{"compound": "Sn2Ti3S5Se5", "space_group": "P3m1", "system": "at 4 gigapascals", "method": "HSE06+D3(BJ)", "theoretical electronic band gap [eV]": 0.00}